DFT results

Ru2Si (space group P-62m), using the Co2Si cell parameters
functional: AM05
theoretical band gap: 0.00 eV

LaTi2Ga2 (space group I4/mmm)
functional: r²SCAN+SOC
density of states within about 0.2 eV of the Fermi level: 0.798 states/eV per atom
largest spin moment on one atom: 0.883 μB
largest orbital moment on one atom, in size: 0.017 μB

TaLi3O4 (space group I-42m)
functional: r²SCAN+D3(BJ)
remark: doubtful: it includes the strain energy of another functional's geometry
formation energy: -2.67 eV per atom

chalcopyrite AlCuSe2 (space group I-42d), under biaxial strain of +2% in the (100) plane
functional: DFT-PBEsol
energy relative to the unstrained cell: 4.373 meV/atom
mean in-plane stress, positive in tension: 1.627 GPa

AlInScN3 (space group P3m1), uniaxial strain ∥ [1-100]: -2.25%
functional: DFT (LDA)
energy relative to the unstrained cell: 6.371 meV/atom
uniaxial stress, positive in tension: -8.742 GPa

Sr2SCl2 (space group P-3m1)
functional: HSE06+D3(BJ)
volume: 27.5 Å³ per atom

Pb2Cd4Se3STe2 (space group C2)
functional: optPBE-vdW
volume: 34.9 Å³ per atom

Mg2Ba2TeSe3 (space group Pm)
functional: DFT-PBEsol
bulk modulus: 45 GPa

Sn2Co (space group I4/mcm), uniaxial strain ∥ [110]: +3%
functional: DFT-PBEsol
lowest optical phonon at the zone centre (negative if imaginary): 96.45 cm⁻¹

Ca3AlGaAs4 (space group C2)
functional: PET-OMat-S (machine-learned potential)
shear modulus (Hill average): 27.11 GPa
Young's modulus (Hill average): 68.35 GPa
highest zone-centre vibration of the computed cell: 331.2 cm⁻¹
energy of mixing from Ca3Al2As4 and Ca3Ga2As4 in the C2/c structure: 0.289 meV/atom
Poisson's ratio (Hill average): 0.261
longitudinal speed of sound in a polycrystal: 4.664 km/s

SiSeS (space group P2/m)
functional: r²SCAN+D3(BJ)
highest zone-centre vibration of the computed cell: 527.8 cm⁻¹
energy of mixing from SiS2 and SiSe2 in the P-3m1 structure: 16.24 meV/atom

Al2In3Sc3N8 (space group P2/m), uniaxial strain ∥ [010]: -3%
functional: DFT (r2SCAN)
remark: without LO-TO splitting
highest zone-center phonon: 698 cm⁻¹

Co3InN (space group Pm-3m)
functional: BEEF-vdW
lowest optical phonon at the zone centre (negative if imaginary): 153.4 cm⁻¹

PdIr2Zr (space group P4/mmm)
functional: PBEsol+DMFT
largest lasting moment of a d shell in the paramagnet: 0.028 μB
largest instantaneous moment of a d shell: 0.855 μB
mass enhancement of the quasiparticles: 1.012

ZrMoZn4 (space group F-43m), -0.5% biaxial strain in the (111) plane
functional: PET-OMat-S (machine-learned potential)
remark: without LO-TO splitting
highest zone-center phonon: 315 cm⁻¹

CdSbAs (space group P3m1)
functional: PET-OMAD-S (machine-learned potential)
elastic constant C44: 24.25 GPa
Poisson's ratio (Hill average): 0.330
longitudinal speed of sound in a polycrystal: 2.975 km/s
transverse speed of sound in a polycrystal: 1.499 km/s
elastic Debye temperature: 172.7 K

OsOCl2 (space group Immm)
functional: vdW-DF3-opt2
volume: 18.2 Å³ per atom

RbGeSbBr6 (space group P312), +1% uniaxial strain along [0001]
functional: optB88-vdW
remark: doubtful: it relaxed to a cell whose proportions differ from the given one's by over 8%
energy relative to the unstrained cell: 0.104 meV/atom
uniaxial stress, positive in tension: 0.092 GPa

RhMnTiHf (space group P4mm)
functional: MACE-MPA-0 (machine-learned potential)
shear modulus (Hill average): 74.15 GPa
Young's modulus (Hill average): 194.1 GPa
elastic constant C11: 290.0 GPa
elastic constant C12: 96.24 GPa
elastic constant C13: 116.3 GPa
elastic constant C33: 285.1 GPa

Cs3Cu3As2 (space group R-3m)
functional: hybrid DFT (HSE06)
volume: 31.1 Å³ per atom

Pb3Hg2S3Te2 (space group R3m)
functional: vdW-DF
remark: doubtful: the gap is so narrow that the bands may be inverted
hole mass (harmonic mean over directions): 0.493 m_e

Ti3Si (space group Pm-3n), on the lattice of V3Si
functional: DFT (r2SCAN)
density of states within about 0.2 eV of the Fermi level: 1.107 states/eV per atom

CdO (space group Fm-3m), under biaxial strain of +2.4% in the (001) plane
functional: hybrid DFT (HSE06)
remark: doubtful
theoretical band gap: 0.75 eV
measured: unstrained CdO (Fm-3m): optical gap = 2.2 eV

Al3NPAs (space group Imm2)
functional: r²SCAN0
theoretical smallest direct gap: 2.147 eV

Ba2SeH2 (space group P-3m1)
functional: mBEEF
theoretical smallest direct gap: 3.160 eV

SnLaCd (space group P63/mmc)
functional: SevenNet-0 (machine-learned potential)
shear modulus (Hill average): 10.16 GPa
Young's modulus (Hill average): 28.32 GPa
elastic constant C11: 75.77 GPa
elastic constant C12: 54.39 GPa
elastic constant C13: 39.32 GPa
elastic constant C33: 38.32 GPa

SrB2PtO6 (space group R-3), under 8 GPa pressure
functional: DFT-PBEsol
static dielectric constant: 8.4

ordered Sn0.5Ge0.25Si0.25 (space group P-4m2)
functional: TASK
hole mass (harmonic mean over directions): 0.093 m_e

La3RuZn2 (space group P4/mmm), -0.8% biaxial strain in the (001) plane
functional: DFT (LDA)
density of states within about 0.2 eV of the Fermi level: 1.103 states/eV per atom

Cu4In3AuSn4 (space group I-42m)
functional: SevenNet-0 (machine-learned potential)
highest zone-centre vibration of the computed cell: 169.5 cm⁻¹
energy of mixing from CuInSn and CuAuSn in the P42/mmc structure: -1.106 meV/atom

AlB4N5 (space group I-4m2), -2% uniaxial strain along [110]
functional: PET-MAD-S 1.6 (machine-learned potential)
mean lattice thermal conductivity at 300 K: 288.1 W/(m K)
lattice thermal conductivity across the c axis at 300 K: 355.9 W/(m K)
mean lattice thermal conductivity at 300 K with a single isotope of each element: 342.5 W/(m K)

AlGa3NAs3 (space group P3m1)
functional: GFN1-xTB (tight binding)
remark: without LO-TO splitting
highest zone-center phonon: 432 cm⁻¹